- Au$_7$AgIn$_2$Sn$_2$ [No. 12], substitutional Sb on the Sn site, 1 of 4 replaced: DFT-r2SCAN (remark: doubtful) substitution energy 0.05 eV
- MgLaCuGa [No. 216], substitutional Pb on the Mg site, 1 of 8 replaced: DFT-r2SCAN substitution energy 0.15 eV
- CaZn$_2$Al$_2$ [No. 67], substitutional Si on the Al site (5-fold site), 1 of 12 replaced: DFT (LDA) (remark: doubtful: it includes the strain energy of another functional's geometry) substitution energy -0.34 eV
- rock-salt ScN [No. 225], substitutional Pd on the Sc site, 1 of 16 replaced: vdW-DF3-opt1 substitution energy 6.26 eV
- Mg$_2$SiO$_4$ [No. 36], substitutional Ge on the Mg site (6-fold site), 1 of 20 replaced: DFT-r2SCAN substitution energy 6.03 eV
- Cd3SSeTe [P63mc], Br substituting for S, 1 in 6: DFT-r2SCAN substitution energy 0.68 eV
- MgCo [Fd-3m], Cu substituting for Co (site 1 of 2), 1 in 12: SevenNet-l3i5 (machine-learned potential) substitution energy 0.72 eV
- Hf2CrB6 [P-31m], Ti substituting for Hf, 1 in 6: SevenNet-0 (machine-learned potential) substitution energy -0.24 eV
- GeSi$_5$ [No. 9], substitutional B on the Si site (site 3 of 5), 1 of 60 replaced: vdW-DF2 (remark: doubtful: it includes the strain energy of another functional's geometry) substitution energy 0.80 eV
- Hf$_6$O [No. 148], substitutional Zr on the Hf site, 1 of 24 replaced: PET-OMAD-S (machine-learned potential) substitution energy -0.03 eV
- layered LiRhO$_2$, substitutional Cd on the Li site, 1 of 13 replaced: r2SCAN+rVV10 substitution energy 4.00 eV
- CdZn$_2$S$_3$ [No. 186], substitutional Al on the Zn site (site 2 of 2), 1 of 16 replaced: vdW-DF2 (remark: doubtful: it includes the strain energy of another functional's geometry) substitution energy -0.08 eV
- Ga5AlPSb5 [P1], Se substituting for Sb (site 5 of 5), 1 in 10: rev-vdW-DF2 (remark: doubtful: it includes the strain energy of another functional's geometry) substitution energy -0.56 eV
- TaPd$_2$ [No. 71], substitutional Na on the Ta site, 1 of 9 replaced: optB88-vdW (remark: doubtful: it includes the strain energy of another functional's geometry) substitution energy 1.91 eV
- Ba$_2$CuO$_3$ [No. 71], substitutional Pd on the Cu site, 1 of 5 replaced: DFT-HSE06 (remark: doubtful: it includes the strain energy of another functional's geometry) substitution energy -0.82 eV
- Mg$_2$MnO$_3$ [No. 12], substitutional Li on the Mg site, 1 of 8 replaced: GAM (remark: doubtful: it includes the strain energy of another functional's geometry) substitution energy 1.18 eV
- BaCu$_3$O$_4$ [No. 65], substitutional Se on the Cu site (site 2 of 2), 1 of 12 replaced: vdW-DF2 (remark: doubtful: it includes the strain energy of another functional's geometry) substitution energy 1.44 eV
- Pt$_2$S$_2$SeTe [No. 156], substitutional Sb on the Te site (site 2 of 2), 1 of 6 replaced: HSE06+D3(BJ) (remark: doubtful: it relaxed to a cell whose proportions differ from the given one's by over 8%) substitution energy -0.19 eV
- Ba$_2$Au$_4$Sn$_3$Sb [No. 21], substitutional Cs on the Ba site, 1 of 6 replaced: DFT-HSE06 substitution energy 2.26 eV
- WFeIr$_6$ [No. 123], substitutional Ag on the Ir site (site 2 of 2), 1 of 24 replaced: DFT-r2SCAN substitution energy 1.75 eV
- In$_6$NP$_3$As$_2$ [No. 6], substitutional Sn on the In site (site 2 of 6), 1 of 12 replaced: DFT (LDA) (remark: doubtful: it includes the strain energy of another functional's geometry) substitution energy 0.28 eV
- Zr$_3$NiCu$_2$Al$_3$ [No. 157], substitutional Fe on the Cu site, 1 of 6 replaced: mBEEF (remark: doubtful: it includes the strain energy of another functional's geometry) substitution energy 0.34 eV
- In$_3$Ga$_3$N$_2$As$_4$ [No. 8], substitutional O on the N site, 1 of 6 replaced: DFT-HSE06 (remark: doubtful) substitution energy -1.98 eV
- TiCo$_2$Al$_2$ [No. 160], substitutional Mn on the Co site (next to 6 Al and 6 Co), 1 of 14 replaced: DFT-r2SCAN (remark: doubtful: it includes the strain energy of another functional's geometry) substitution energy -0.11 eV